Calculated properties

formula, space group, system, functional, remark, result
ScZrNi2, #123, -, HSE06 hybrid DFT, -, Debye temperature from elastic wave velocities 352.0 K
CdHg2Zn2Se5, I-4m2, +2% biaxial strain in the (001) plane, r2SCAN meta-GGA, -, calculated VBM–CBM gap 0.47 eV
RbNaHgF6, #149, -, WC, "doubtful: a missing or small moment may come from starting with too little spin, or none", formation energy per atom -1.74 eV per atom
ordered Ga2Te0.5Se2.5, #1, -, r2SCAN meta-GGA, -, cell volume per atom 26.2 Å³ per atom